DFT results

DFT-r2SCAN predicts that TiRh$_{4}$Zn$_{2}$Sn (P4/mmm) has an EFG V$_{zz}$ (Ti) of 0.27 ×10²¹ V/m², an EFG asymmetry (Ti) of 0.00, a magnitude of the Ti quadrupole coupling constant of 1.63 MHz, a max. NQR freq. (Ti) of 0.348 MHz, an EFG V$_{zz}$ (Rh) of -2.68 ×10²¹ V/m² and an EFG asymmetry (Rh) of 0.80.
DFT-r2SCAN gives Sc4AsO2 (Cccm) a Sc 3d projected DOS at the Fermi level (states/eV per Sc atom) of 0.63, an As 4s projected DOS at the Fermi level (states/eV per As atom) of 0.005, an As 4p projected DOS at the Fermi level (states/eV per As atom) of 0.096 and an O 2p projected DOS at the Fermi level (states/eV per O atom) of 0.064.